With HSE06, we obtain for a (10-11)-oriented surface of tungsten(VI) oxide (WO3) (space group R-3c, No. 167) (top layer half a layer of O, then O and W, from the bulk band edges) a VBM depth below vacuum of 10.04 eV.